Co2Ag3Cu11 (P3m1), -2.4% axial strain in the [0001] direction | DFT-PBEsol | magnetization M 0.19 μB per atom
CoTeVO6 (P4_2nm) | DFT (r2SCAN) | magnetization M 0.45 μB per atom
Sr2FeO3F (P4/nmm) | DFT-PBE | magnetization M 0.62 μB per atom
HgCo2O3 (Cm) | DFT-PBE | magnetization M 0.99 μB per atom